DFT results

[HSE06 (relaxed in HSE06)] one added water molecule (whole or as two hydroxyls) in amorphous In-Zn oxide (In:Zn = 2:1), Fermi level at the conduction band minimum, against water vapour (remark: a learned potential made the glass; not checked against measurements, and a related check on crystals missed; without dispersion): standard deviation over sites beside voids of the formation energy, charge 0, as two hydroxyls = 0.52 eV, std. dev. of E_form over void-side sites for the whole molecule at q = 0 = 0.31 eV
[DFT-HSE06] single H2O inserted into amorphous In-Ga-Zn oxide (1:1:2 cation ratio) as an intact molecule or an OH pair, electron chemical potential at the conduction band bottom, against H2O vapour (remark: a learned potential made the glass; not checked against measurements, and a related check on crystals missed; without dispersion): standard deviation over sites beside voids of the formation energy, charge 0, as two hydroxyls = 0.36 eV
[HSE06 (relaxed in HSE06)] extra H2O (molecular or dissociated to form two hydroxyls) in amorphous Ga2O3, electron chemical potential at the conduction band bottom, against H2O vapour (remark: a learned potential made the glass; not checked against measurements, and a related check on crystals missed; without dispersion): standard deviation over sites beside voids of the formation energy, charge 0, as two hydroxyls = 0.52 eV, std. dev. of E_form over void-side sites for the whole molecule at q = 0 = 0.43 eV